## amorphous InGaZnO4 of low density (5.24 g/cm³), In atom (bonded to 5 O at 2.04 to 2.42 Å), defect-free, quenched sample 1
HSE06 on r2SCAN geometries results
remark: such values missed their lab check, which had only other elements; a learned potential made the glass
¹¹⁵In NMR quadrupolar coupling parameter C_Q: 223 MHz